First-principles data

(013) KO6SbTe surface (No. 74)
functional: DFT (r2SCAN)
remark: may be polar
surface formation energy: 1.20 J/m^2